Simulation summary

| Crystal | Symmetry | Method | Remark | Mixing enthalpy with respect to I4/mmm YCo₂B₂ and I4/mmm YFe₂B₂ [meV atom⁻¹] |
|---|---|---|---|---|
| YFeCoB₂ | #119 | r2SCAN | doubtful: it includes the strain energy of another functional's geometry | 11.38 |